Within rev-vdW-DF2, Rh(acac)(CO)2 adsorbed on Rh(211) precovered with 11.2 H per nm² (1.78 nm² cell, acac: acetylacetonate) is found to have a shortest Rh-Rh bond length at the adsorbate/surface interface of 2.70 Å, a shortest interfacial C–Rh bond, adsorbate C to surface Rh of 1.97 Å, a shortest interfacial O–Rh bond, adsorbate O to surface Rh of 2.01 Å, a longest C-C bond length in the adsorbate of 1.51 Å, a length of the Rh–O bond in the adsorbed state of 2.15 Å and a largest C-O bond length inside the adsorbate of 1.31 Å.

Within LAK ΔSCF on r²SCAN geometries, an O atom (neighbours Ga at 1.78 Å (which has 4 O), In at 2.14 Å (4 O), In at 2.16 Å (6 O); 2.72 Å from the defect) at an O vacancy holding one H (charge -1; as H on metal; the missing O was bonded to 3 Ga; nearest metals Ga at 1.6 Å, In at 2.2 Å, Ga at 2.3 Å, Ga at 2.9 Å and Ga at 3.4 Å) in amorphous In-Ga oxide (In:Ga = 1:2) (remark: not checked against measurements; a learned potential made the glass; metals trap two of the electrons, and in HSE06 such forms are almost never as stable as charge +1; without the cell's charged background, about 0.2 eV higher per unit of positive charge) is found to have a ΔE_B(O 1s) with respect to the pristine-film O average of -0.96 eV.

Within r²SCAN-D4/SMD//B3LYP-D4, the Ge(SiH3)2(OH)-SiH3 + H2O2 reaction in water (Ge–Si bond oxidation, cluster model of SiGe) (stepwise oxidative pathway, 1 M etchant, 3 added explicit waters) (remark: this method missed its lab check) is found to have a free energy at 25 °C of the 1st intermediate, before bond scission, taking the separated reactants as zero of 65.5 kJ/mol, a Gibbs energy of the second intermediate relative to the separated reactants, with the bond intact, 25 °C of 49.9 kJ/mol, a ΔG(INT3) vs. separated reactants, bond cleaved with no group replacing it, T = 25 °C of 49.1 kJ/mol, a Gibbs energy of the fourth transition state relative to the separated reactants (Ge-O forms and O-O breaks, 25 °C) of 54.2 kJ/mol and a ΔG of the product complex vs. separated reactants (25 °C) of -419.7 kJ/mol.

One impact of a neutral 25 eV H atom on bare Ru(0001) surface (θ = 0° from the surface normal, impact parameter b = 0.77 Å (Ru, top layer) and 1.30 Å (Ru, depth 2.0 Å), T_slab = 0 K, depth = 0 at the topmost host atom, negative above) was studied in r²SCAN molecular dynamics (remark: one trajectory, not a mean; leaves out the loss to the electrons, which may be larger), where its potential energy change at 13.5 fs equals -1.13 eV and its potential energy change at 59.4 fs equals 0.75 eV.